Computed values

silicon (100)-(2×1) with a single fluorine on each dimer atom, etch step (*Si)2(*SiF)Si• + C2F6(g) → (*Si)2(*SiF)SiF + CF3(CF2)(g) (the dangling bond taking F from C2F6), 1.18 nm^2 surface supercell by HSE06-D3(BJ)//r2SCAN+rVV10 with a CCSD(T) cluster correction (remark: not checked against measurements) => adsorption energy of the reactant in the initial state, negative when bound -0.20 eV, reaction energy from the separated reactants to the separated products -0.31 eV, ΔE from separated reactants to adsorbed products, prior to desorption -0.50 eV, ΔE$_{des}$ of the gaseous product 0.19 eV
α-cristobalite SiO$_{2}$(101) with 4.9 Q3 silanols (single Si-OH) per nm², reaction O-Ru(EtCp)* + O3 → O-Ru(EtCpO3)* (oxidant's insertion; following O-H* + Ru(EtCp)(dmpd) → O-Ru(EtCp)* + Hdmpd; the grafted Ru is bonded to one O and one OH of the surface; dmpd = 2,4-dimethylpentadienyl), periodic surface cell, 1.63 nm² by rev-vdW-DF2//r2SCAN+rVV10 (remark: not checked against measurements; its electronic state is in doubt; the surface has already gained unpaired spins) => ΔE$_{ads}$ before reaction (negative if bound) -1.04 eV